Simulation summary

Within HISS, substitutional F at the O site in a-InGaZnO with In:Ga:Zn = 1:1:2 (fourfold O site in the pristine host, with Ga at 1.83 Å and Zn at 1.95, 1.97 and 2.05 Å) (remark: a learned potential made the glass; not checked against measurements; one site in one model) is found to have a transition level below conduction band (+1/-1) of -0.45 eV.
Within hybrid DFT (HSE06), nitrogen incorporated in place of oxygen in a low-density amorphous InGaZnO4 network (mass density 5.53 g/cm³) (O site originally coordinated by Zn (1.96 Å) and two In (2.05 and 2.07 Å)) (remark: a learned potential made the glass; not checked against measurements, and a related check on crystals missed; a single hole may be bound too weakly; one site in one model; includes a lasting rearrangement of the glass) is found to have a transition level below conduction band (+1/0) of 1.55 eV and a transition level above valence band (+1/0) of 0.82 eV.
a peroxide defect formed by hole self-trapping (charge state +2) in amorphous In-Ga-Zn-O (In:Ga:Zn = 10:1:1) (on atoms within a few Å of an O site at the top of the valence band, originally bonded to Ga at 1.90 Å, Zn at 2.07 Å, In at 2.20 Å, In at 2.27 Å) was studied in DFT (r2SCAN) (remark: a learned potential made the glass; not checked against measurements, and a related check on crystals missed; one site in one model), where its transition level below conduction band (+2/0) equals 0.83 eV and its transition level above valence band (+2/0) equals 0.06 eV.
missing oxygen atom in amorphous Ga-Zn oxide with an Ga-to-Zn atomic ratio of 2:1 (averaged across sites) was studied in hybrid DFT (HSE06) (remark: a learned potential made the glass; not checked against measurements; the RPA puts such levels lower in energy), where its transition level below conduction band (+2/0) equals 0.49 eV, its transition level below conduction band (+2/0, after any downhill hop at each charge) equals 0.35 eV and its transition level below conduction band (+2/0, with both charges kept at one site) equals 0.55 eV.
Within DFT (r2SCAN), oxygen vacancy in amorphous indium–gallium–zinc oxide (In:Ga:Zn atomic ratio 2:1:3) (162-atom supercell, sample 6) (remark: a learned potential made the glass; not checked against measurements; the RPA puts such levels lower in energy) is found to have a transition level below conduction band (+2/0, between each charge's most stable site) of -0.58 eV.
N-doped amorphous In-Zn-O (one N_O, In:Zn = 1:3) (fourfold O site in the pristine host, with Zn at 2.02 Å and In at 2.11, 2.11 and 2.45 Å) was studied in DFT (r2SCAN) (remark: a learned potential made the glass; not checked against measurements, and a related check on crystals missed; the RPA puts such levels lower in energy; one site in one model), where its transition level below conduction band (+1/-1) equals 0.32 eV.
N-doped amorphous In-Ga-O (one N_O, In:Ga = 1:2) (O site originally coordinated by Ga (1.84 Å) and two In (2.11 and 2.19 Å)) was studied in DFT (r2SCAN) (remark: a learned potential made the glass; not checked against measurements, and a related check on crystals missed; the RPA puts such levels lower in energy; one site in one model; includes a lasting rearrangement of the glass), where its transition level below conduction band (+1/-1) equals 0.77 eV.
Within HISS, a peroxide defect formed by hole self-trapping (charge state +2) in amorphous In-Ga-Zn-O (In:Ga:Zn = 4:1:1) (in the few-Å vicinity of a VBM O atom, initially threefold coordinated (Zn 1.98 Å, In 2.05 Å, In 2.13 Å)) (remark: a learned potential made the glass; not checked against measurements, and a related check on crystals missed; one site in one model) is found to have a transition level below conduction band (+2/0) of 1.65 eV and a transition level above valence band (+2/0) of 1.46 eV.
F-doped amorphous In-Ga-O (one F_O, In:Ga = 3:1) (fourfold O site in the pristine host, with Ga at 1.91 Å and In at 2.20, 2.21 and 2.33 Å) was studied in DD-PBE0 (remark: a learned potential made the glass; not checked against measurements; one site in one model), where its transition level below conduction band (+1/-1) equals -0.48 eV.
Within HISS, an O vacancy in amorphous In-Ga-Zn oxide (In:Ga:Zn = 2:1:2) (161-atom sample no. 6) (remark: a learned potential made the glass; not checked against measurements) is found to have a transition level below conduction band (+2/0, between each charge's most stable site) of -0.14 eV.
N on O's site in amorphous Ga-Zn oxide (Ga:Zn = 5:1) (at an O site originally bonded to Ga at 1.86 Å, Ga at 1.89 Å, Ga at 1.98 Å) was studied in DD-PBE0 (remark: a learned potential made the glass; not checked against measurements, and a related check on crystals missed; a single hole may be bound too weakly; one site in one model; may include the glass's own relaxation), where its transition level below conduction band (+1/0) equals 2.55 eV, its transition level below conduction band (0/-1) equals 2.10 eV, its transition level above valence band (+1/0) equals 2.10 eV and its transition level above valence band (0/-1) equals 2.55 eV.
oxygen interstitial defect in amorphous In-Ga-Zn oxide of metal composition In:Ga:Zn = 5:1:6 (site of a peroxide dumbbell at defect charge 0, one O lying 1.88 Å from Ga and 1.98 Å from Zn, its partner 1.98 and 2.01 Å from two Zn atoms) was studied in HSE06 (relaxed in HSE06) (remark: a learned potential made the glass; not checked against measurements, and a related check on crystals missed; one site in one model; includes a lasting rearrangement of the glass), where its transition level below conduction band (0/-1) equals 0.25 eV, its transition level below conduction band (-1/-2) equals 1.11 eV, its transition level above valence band (0/-2) equals 1.45 eV, its transition level above valence band (0/-1) equals 1.88 eV and its transition level above valence band (-1/-2) equals 1.02 eV.
F on O's site in amorphous In-Ga-Zn oxide (In:Ga:Zn = 3:2:1) (at an O site originally bonded to Ga at 1.97 Å, In at 2.12 Å, In at 2.19 Å, In at 2.22 Å) was studied in hybrid DFT (HSE06) (remark: a learned potential made the glass; not checked against measurements; one site in one model), where its transition level below conduction band (+1/-1) equals -1.40 eV.
oxygen vacancy in amorphous indium–gallium–zinc oxide (In:Ga:Zn atomic ratio 2:3:1) (174-atom supercell, sample 6) was studied in HISS (remark: a learned potential made the glass; not checked against measurements), where its transition level below conduction band (+2/0, between each charge's most stable site) equals 0.22 eV.
hydrogen interstitial (H_i) in amorphous In2O3 (averaged across sites) was studied in HSE06 (relaxed in HSE06) (remark: a learned potential made the glass; not checked against measurements; the RPA puts such levels lower in energy; some of its traps are shallow in r2SCAN, and may ionise in a larger cell), where its transition level below conduction band (+1/-1) equals -1.06 eV and its transition level below conduction band (+1/-1, after any downhill hop at each charge) equals -1.07 eV.